Relaxed structures from a DFT study of interstitial H at the P core of the Lomer edge dislocation in GaP (F-43m)

They can include metastable forms and reference structures, such as a clean host or a free molecule. Learned potentials proposed many of the starting structures, and made any amorphous part.

The defect in the dipole's cell (Ga280HP280, charge +1), relaxed in r2SCAN:
561
Lattice="19.1433 -19.3605 -1.9294 19.1434 19.3605 1.9258 0 0 15.4207" pbc="T T T"
Ga 19.205 -17.293 0.009
P 21.208 -15.914 0
P 17.452 -15.794 0.029
Ga 19.665 -11.756 0.002
Ga 23.493 -11.807 -0.002
Ga 15.908 -11.665 0.001
Ga 12.145 -11.503 -0.002
P 25.489 -10.463 -0.002
P 21.599 -10.381 -0.001
P 10.205 -10.256 -0.002
P 14.076 -10.26 -0.001
P 17.82 -10.335 -0.001
Ga 8.292 -6.415 -0.001
Ga 12.115 -6.413 -0.002
Ga 15.866 -6.31 -0.001
Ga 19.582 -6.223 -0.002
Ga 23.434 -6.216 -0.003
Ga 27.346 -6.156 -0.003
Ga 31.302 -6.149 -0.003
P 10.203 -5.16 -0.001
P 6.457 -5.025 -0.001
P 13.95 -5.025 -0.001
P 17.651 -4.841 -0.002
P 21.458 -4.83 -0.002
P 25.338 -4.779 -0.003
P 33.333 -4.792 -0.003
P 29.316 -4.688 -0.003
Ga 8.999 -1.192 -0.001
Ga 11.419 -1.193 -0.001
Ga 31.243 -0.919 -0.004
Ga 5.341 -0.794 0
Ga 15.085 -0.792 -0.002
Ga 1.513 -0.713 0
Ga 18.937 -0.717 -0.002
Ga 22.814 -0.674 -0.002
Ga 35.982 -0.711 -0.003
Ga 26.75 -0.589 -0.003
P 18.795 -18.644 1.926
Ga 21.408 -14.549 1.93
P 23.412 -13.201 1.927
P 19.571 -13.113 1.938
P 15.837 -12.993 1.928
Ga 10.204 -8.964 1.926
Ga 14.064 -8.965 1.926
Ga 17.819 -8.995 1.927
Ga 21.594 -8.995 1.927
Ga 25.473 -9.037 1.927
P 8.27 -7.706 1.926
P 12.137 -7.704 1.926
P 15.943 -7.625 1.926
P 19.685 -7.591 1.926
P 23.525 -7.615 1.926
P 27.404 -7.579 1.929
Ga 10.204 -3.881 1.927
Ga 6.576 -3.718 1.927
Ga 13.833 -3.717 1.927
Ga 17.456 -3.484 1.925
Ga 21.27 -3.456 1.925
Ga 25.191 -3.385 1.926
Ga 33.48 -3.4 1.911
P 8.448 -2.428 1.926
P 11.96 -2.43 1.927
P 4.918 -2.129 1.927
P 15.491 -2.129 1.926
P 19.276 -2.066 1.926
P 23.128 -2.036 1.926
P 35.547 -2.028 1.924
P 27.12 -1.939 1.93
Ga 7.868 1.83 1.928
Ga 12.556 1.828 1.926
Ga 3.906 2.014 1.93
Ga 16.527 2.01 1.926
Ga 20.384 2.056 1.926
Ga 24.169 2.116 1.927
Ga 31.014 2.544 1.946
Ga 27.692 2.581 1.938
P 10.21 2.982 1.927
P 6.001 3.33 1.928
P 14.425 3.327 1.926
P 18.372 3.438 1.926
P 22.19 3.489 1.926
P 25.751 3.772 1.926
P 32.944 3.77 1.923
P 29.368 4.1 1.916
Ga 8.267 7.409 1.927
Ga 12.145 7.408 1.926
Ga 16.066 7.55 1.926
Ga 19.902 7.585 1.926
Ga 23.648 7.69 1.925
Ga 27.412 7.851 1.924
P 10.205 8.876 1.927
P 14.065 8.898 1.926
P 17.964 8.969 1.926
P 21.735 9.023 1.925
P 25.481 9.095 1.925
Ga 23.686 13.049 1.925
Ga 16.114 13.139 1.926
Ga 19.966 13.137 1.926
P 18.085 14.533 1.926
P 21.899 14.519 1.926
Ga 17.621 -14.46 1.959
Ga 29.243 -3.306 1.956
P 31.456 -2.028 2
Ga 34.643 2.249 2.026
P 34.059 0.798 3.842
Ga 29.356 5.358 3.847
P 27.421 6.562 3.848
Ga 19.175 -17.297 3.856
P 17.373 -15.86 3.854
P 21.188 -15.92 3.853
Ga 19.666 -11.754 3.864
Ga 23.492 -11.807 3.855
Ga 15.904 -11.664 3.855
Ga 12.142 -11.504 3.855
P 25.489 -10.463 3.855
P 21.599 -10.38 3.858
P 10.203 -10.255 3.854
P 14.073 -10.259 3.854
P 17.818 -10.335 3.855
Ga 8.293 -6.416 3.854
Ga 12.115 -6.414 3.854
Ga 15.866 -6.31 3.854
Ga 19.583 -6.222 3.854
Ga 23.437 -6.212 3.853
Ga 27.349 -6.155 3.863
Ga 31.316 -6.141 3.853
P 10.203 -5.16 3.854
P 6.457 -5.025 3.855
P 13.95 -5.025 3.854
P 17.651 -4.841 3.853
P 21.46 -4.829 3.853
P 25.342 -4.777 3.855
P 33.34 -4.772 3.853
P 29.32 -4.696 3.88
Ga 8.996 -1.191 3.854
Ga 11.416 -1.191 3.854
Ga 5.328 -0.793 3.855
Ga 15.085 -0.793 3.854
Ga 1.477 -0.715 3.855
Ga 18.938 -0.717 3.854
Ga 22.819 -0.673 3.854
Ga 35.881 -0.663 3.855
Ga 26.762 -0.581 3.859
Ga 31.9 -0.561 3.865
P 7.426 0.514 3.854
P 12.986 0.513 3.854
P 3.524 0.666 3.855
P 16.891 0.664 3.853
P 20.764 0.71 3.853
P 24.648 0.781 3.854
P 28.218 1.287 3.855
P 30.458 1.293 3.867
Ga 10.208 4.446 3.855
Ga 6.156 4.712 3.856
Ga 14.264 4.709 3.854
Ga 18.16 4.804 3.854
Ga 21.972 4.85 3.854
Ga 25.654 5.094 3.855
Ga 33.038 5.099 3.856
P 8.25 5.966 3.855
P 12.167 5.965 3.854
P 16.151 6.155 3.854
P 20.013 6.218 3.853
P 23.718 6.365 3.853
P 31.281 6.574 3.852
Ga 10.198 10.314 3.856
Ga 14.072 10.327 3.854
Ga 17.961 10.357 3.854
Ga 21.733 10.362 3.853
Ga 25.489 10.39 3.852
P 16.025 11.743 3.855
P 23.609 11.733 3.852
P 12.133 11.787 3.856
P 19.866 11.769 3.853
Ga 18.273 15.905 3.855
Ga 22.094 15.875 3.854
P 20.274 17.299 3.851
P 18.791 -18.647 5.781
Ga 21.398 -14.552 5.78
Ga 17.587 -14.5 5.781
P 23.405 -13.205 5.78
P 19.547 -13.135 5.781
P 15.837 -12.992 5.781
Ga 10.203 -8.964 5.782
Ga 14.063 -8.964 5.781
Ga 17.817 -8.994 5.781
Ga 21.598 -8.99 5.781
Ga 25.475 -9.036 5.784
P 8.27 -7.706 5.782
P 12.136 -7.704 5.781
P 15.942 -7.624 5.781
P 19.685 -7.59 5.781
P 23.529 -7.611 5.781
P 27.407 -7.579 5.788
Ga 10.204 -3.881 5.782
Ga 6.577 -3.718 5.782
Ga 13.834 -3.717 5.782
Ga 17.458 -3.484 5.781
Ga 21.276 -3.455 5.781
Ga 25.209 -3.378 5.781
Ga 33.485 -3.372 5.781
Ga 29.33 -3.229 5.784
P 8.449 -2.428 5.782
P 11.96 -2.429 5.782
P 4.918 -2.129 5.782
P 15.492 -2.129 5.781
P 19.279 -2.066 5.781
P 23.136 -2.035 5.781
P 35.56 -2.03 5.778
P 27.141 -1.932 5.782
P 31.551 -1.933 5.78
Ga 7.86 1.829 5.782
Ga 12.555 1.828 5.782
Ga 3.89 2.011 5.783
Ga 16.526 2.01 5.781
Ga 20.383 2.056 5.781
Ga 24.167 2.117 5.782
Ga 34.533 2.127 5.784
Ga 27.694 2.574 5.784
Ga 31.001 2.58 5.793
P 10.207 2.981 5.782
P 5.991 3.328 5.782
P 14.424 3.327 5.782
P 18.371 3.438 5.781
P 22.188 3.489 5.781
P 25.752 3.768 5.781
P 32.944 3.772 5.78
P 29.347 4.118 5.78
Ga 8.266 7.409 5.783
Ga 12.146 7.409 5.782
Ga 16.065 7.55 5.782
Ga 19.901 7.586 5.781
Ga 23.647 7.69 5.781
Ga 27.412 7.849 5.777
P 10.205 8.876 5.784
P 14.065 8.899 5.782
P 17.963 8.969 5.782
P 21.735 9.023 5.78
P 25.481 9.094 5.778
Ga 23.687 13.047 5.781
Ga 16.11 13.148 5.781
Ga 19.966 13.137 5.78
P 18.088 14.534 5.782
P 21.9 14.518 5.781
Ga 19.175 -17.297 7.706
P 17.373 -15.86 7.707
P 21.188 -15.92 7.707
Ga 19.666 -11.755 7.698
Ga 23.49 -11.809 7.706
Ga 15.904 -11.664 7.708
Ga 12.142 -11.504 7.707
P 25.488 -10.467 7.707
P 21.599 -10.38 7.703
P 10.203 -10.256 7.709
P 14.073 -10.259 7.708
P 17.818 -10.335 7.708
Ga 8.293 -6.415 7.71
Ga 12.115 -6.413 7.709
Ga 15.866 -6.309 7.709
Ga 19.585 -6.221 7.708
Ga 23.442 -6.21 7.708
Ga 27.367 -6.134 7.708
Ga 31.321 -6.13 7.707
P 10.203 -5.16 7.709
P 6.458 -5.025 7.71
P 13.951 -5.024 7.709
P 17.652 -4.84 7.708
P 21.463 -4.829 7.708
P 25.348 -4.774 7.708
P 33.346 -4.771 7.707
P 29.345 -4.661 7.707
Ga 8.995 -1.191 7.709
Ga 11.416 -1.191 7.709
Ga 5.327 -0.793 7.71
Ga 15.086 -0.792 7.709
Ga 1.474 -0.714 7.71
Ga 18.939 -0.717 7.708
Ga 22.821 -0.673 7.708
Ga 35.878 -0.667 7.707
Ga 26.769 -0.577 7.708
Ga 31.926 -0.573 7.707
P 7.425 0.514 7.709
P 12.986 0.513 7.709
P 3.521 0.665 7.71
P 16.891 0.664 7.708
P 20.765 0.71 7.708
P 24.65 0.782 7.708
P 34.051 0.787 7.707
P 28.226 1.289 7.707
P 30.467 1.288 7.707
Ga 10.207 4.446 7.709
Ga 6.151 4.71 7.71
Ga 14.263 4.709 7.709
Ga 18.16 4.804 7.709
Ga 21.971 4.851 7.708
Ga 25.654 5.093 7.708
Ga 33.044 5.099 7.707
Ga 29.347 5.369 7.707
P 8.247 5.965 7.71
P 12.166 5.965 7.709
P 16.15 6.156 7.709
P 20.012 6.219 7.709
P 23.717 6.364 7.708
P 27.414 6.569 7.708
P 31.281 6.57 7.707
Ga 10.204 10.318 7.71
Ga 14.074 10.33 7.71
Ga 17.96 10.36 7.708
Ga 21.733 10.363 7.708
Ga 25.49 10.387 7.708
P 16.026 11.747 7.709
P 23.611 11.731 7.708
P 12.138 11.791 7.712
P 19.866 11.77 7.708
Ga 18.278 15.909 7.709
Ga 22.096 15.876 7.709
P 20.276 17.296 7.708
P 18.795 -18.644 9.636
Ga 17.621 -14.46 9.603
Ga 21.407 -14.549 9.631
P 23.412 -13.203 9.634
P 19.571 -13.113 9.623
P 15.837 -12.993 9.635
Ga 10.205 -8.964 9.637
Ga 14.064 -8.965 9.636
Ga 17.82 -8.995 9.635
Ga 21.595 -8.995 9.633
Ga 25.474 -9.037 9.631
P 8.27 -7.706 9.637
P 12.137 -7.704 9.637
P 15.943 -7.625 9.636
P 19.686 -7.591 9.635
P 23.527 -7.615 9.633
P 27.407 -7.58 9.627
Ga 10.204 -3.881 9.637
Ga 6.577 -3.718 9.637
Ga 13.834 -3.716 9.637
Ga 17.458 -3.484 9.636
Ga 21.275 -3.455 9.635
Ga 25.209 -3.378 9.634
Ga 33.485 -3.372 9.634
Ga 29.33 -3.229 9.631
P 8.449 -2.428 9.637
P 11.96 -2.429 9.637
P 4.918 -2.129 9.637
P 15.492 -2.129 9.636
P 19.279 -2.066 9.636
P 23.136 -2.036 9.635
P 35.56 -2.03 9.636
P 27.14 -1.932 9.633
P 31.551 -1.933 9.634
Ga 7.86 1.829 9.637
Ga 12.555 1.828 9.636
Ga 3.89 2.011 9.637
Ga 16.526 2.01 9.636
Ga 20.383 2.056 9.635
Ga 24.167 2.117 9.634
Ga 34.533 2.127 9.63
Ga 27.694 2.574 9.631
Ga 31.001 2.58 9.622
P 10.207 2.981 9.637
P 5.991 3.328 9.637
P 14.424 3.327 9.636
P 18.371 3.438 9.636
P 22.188 3.489 9.636
P 25.752 3.768 9.635
P 32.944 3.772 9.634
P 29.347 4.118 9.635
Ga 8.267 7.409 9.636
Ga 12.146 7.409 9.636
Ga 16.066 7.551 9.636
Ga 19.901 7.587 9.636
Ga 23.647 7.69 9.635
Ga 27.412 7.849 9.639
P 10.207 8.875 9.637
P 14.066 8.9 9.637
P 17.963 8.971 9.636
P 21.735 9.023 9.636
P 25.481 9.094 9.637
Ga 23.687 13.047 9.635
Ga 19.967 13.138 9.636
Ga 16.111 13.15 9.637
P 18.089 14.535 9.636
P 21.901 14.518 9.636
P 17.451 -15.794 11.532
P 29.32 -4.697 11.535
Ga 31.9 -0.561 11.549
P 30.457 1.293 11.547
Ga 19.204 -17.294 11.553
P 21.207 -15.915 11.561
Ga 19.665 -11.756 11.559
Ga 23.493 -11.808 11.561
Ga 15.908 -11.665 11.561
Ga 12.145 -11.503 11.564
P 25.49 -10.463 11.561
P 21.599 -10.382 11.561
P 10.205 -10.256 11.565
P 14.076 -10.26 11.564
P 17.82 -10.335 11.563
Ga 8.293 -6.415 11.564
Ga 12.115 -6.414 11.564
Ga 15.866 -6.31 11.563
Ga 19.584 -6.223 11.563
Ga 23.436 -6.214 11.561
Ga 27.349 -6.155 11.552
Ga 31.316 -6.141 11.561
P 10.204 -5.16 11.564
P 6.457 -5.025 11.564
P 13.951 -5.025 11.564
P 17.651 -4.841 11.563
P 21.46 -4.83 11.563
P 25.341 -4.778 11.56
P 33.34 -4.772 11.561
Ga 8.996 -1.191 11.564
Ga 11.416 -1.191 11.565
Ga 5.328 -0.793 11.565
Ga 15.085 -0.792 11.564
Ga 1.477 -0.715 11.565
Ga 18.938 -0.717 11.563
Ga 22.818 -0.673 11.562
Ga 35.881 -0.663 11.559
Ga 26.762 -0.581 11.556
P 7.426 0.514 11.565
P 12.986 0.513 11.564
P 3.524 0.666 11.566
P 16.891 0.664 11.563
P 20.764 0.71 11.563
P 24.648 0.781 11.562
P 34.059 0.798 11.571
P 28.218 1.287 11.559
Ga 10.209 4.446 11.564
Ga 6.156 4.712 11.563
Ga 14.264 4.709 11.564
Ga 18.16 4.804 11.564
Ga 21.972 4.85 11.563
Ga 25.654 5.094 11.56
Ga 33.038 5.099 11.558
Ga 29.355 5.358 11.568
P 8.25 5.966 11.564
P 12.168 5.965 11.564
P 16.151 6.156 11.564
P 20.013 6.218 11.564
P 23.718 6.365 11.563
P 27.421 6.562 11.567
P 31.281 6.574 11.562
Ga 10.203 10.318 11.563
Ga 14.074 10.329 11.564
Ga 17.96 10.36 11.564
Ga 21.733 10.363 11.563
Ga 25.489 10.39 11.564
P 16.025 11.747 11.564
P 23.61 11.733 11.563
P 12.138 11.791 11.561
P 19.866 11.77 11.564
Ga 18.278 15.909 11.564
Ga 22.096 15.876 11.563
P 20.276 17.296 11.564
P 31.456 -2.028 13.413
Ga 34.642 2.248 13.388
P 18.842 -18.635 13.491
Ga 17.614 -14.466 13.491
Ga 21.41 -14.549 13.491
P 23.414 -13.201 13.49
P 19.569 -13.118 13.491
P 15.84 -12.99 13.491
Ga 10.204 -8.963 13.492
Ga 14.065 -8.966 13.491
Ga 17.819 -8.995 13.491
Ga 21.595 -8.996 13.49
Ga 25.473 -9.037 13.489
P 8.27 -7.705 13.492
P 12.138 -7.704 13.492
P 15.944 -7.625 13.491
P 19.685 -7.591 13.491
P 23.526 -7.615 13.489
P 27.404 -7.579 13.486
Ga 10.204 -3.881 13.492
Ga 6.576 -3.718 13.492
Ga 13.834 -3.717 13.491
Ga 17.456 -3.485 13.491
Ga 21.27 -3.457 13.49
Ga 25.191 -3.386 13.489
Ga 33.48 -3.4 13.503
Ga 29.243 -3.306 13.459
P 8.448 -2.428 13.492
P 11.96 -2.43 13.492
P 4.918 -2.129 13.493
P 15.491 -2.129 13.491
P 19.276 -2.066 13.491
P 23.128 -2.036 13.49
P 35.547 -2.028 13.49
P 27.119 -1.94 13.485
Ga 7.868 1.829 13.491
Ga 12.556 1.828 13.492
Ga 3.905 2.014 13.49
Ga 16.527 2.01 13.491
Ga 20.384 2.056 13.49
Ga 24.169 2.116 13.489
Ga 31.014 2.544 13.468
Ga 27.692 2.581 13.477
P 10.21 2.982 13.492
P 6 3.33 13.491
P 14.425 3.327 13.492
P 18.372 3.438 13.491
P 22.19 3.489 13.491
P 25.751 3.772 13.489
P 32.944 3.77 13.491
P 29.368 4.1 13.499
Ga 8.267 7.409 13.491
Ga 12.146 7.409 13.491
Ga 16.066 7.55 13.492
Ga 19.902 7.586 13.491
Ga 23.648 7.69 13.49
Ga 27.412 7.851 13.491
P 10.206 8.876 13.49
P 14.065 8.899 13.491
P 17.964 8.969 13.491
P 21.735 9.023 13.491
P 25.481 9.095 13.491
Ga 23.686 13.048 13.491
Ga 16.11 13.148 13.492
Ga 19.966 13.138 13.492
P 18.088 14.534 13.491
P 21.9 14.519 13.491
P 7.434 0.515 15.42
P 12.987 0.513 15.419
H 33.155 0.524 15.422
P 3.545 0.67 15.421
P 16.891 0.664 15.419
P 20.763 0.71 15.418
P 24.645 0.78 15.418
P 34.484 1.057 15.418
P 28.183 1.301 15.418
P 30.421 1.267 15.417
Ga 10.209 4.446 15.419
Ga 6.158 4.712 15.42
Ga 14.264 4.709 15.419
Ga 18.161 4.804 15.419
Ga 21.973 4.85 15.419
Ga 25.656 5.094 15.418
Ga 33.048 5.1 15.418
Ga 29.356 5.363 15.418
P 8.251 5.967 15.419
P 12.168 5.965 15.419
P 16.152 6.155 15.419
P 20.014 6.218 15.419
P 23.719 6.364 15.418
P 27.421 6.564 15.418
P 31.285 6.571 15.418
Ga 10.198 10.314 15.418
Ga 14.073 10.327 15.419
Ga 17.961 10.357 15.419
Ga 21.733 10.362 15.419
Ga 25.489 10.391 15.418
P 16.025 11.743 15.418
P 23.609 11.733 15.418
P 12.133 11.786 15.417
P 19.866 11.769 15.419
Ga 18.273 15.905 15.418
Ga 22.094 15.875 15.418
P 20.274 17.299 15.421
